{"compound": "AlB2-type titanium diboride", "system": "(0001)-plane biaxial strain: +2%", "method": "WC", "calculated bandgap [eV]": 0.0, "observed": "unstrained TiB2 (P6/mmm): band gap 0 eV (a metal, no gap)"}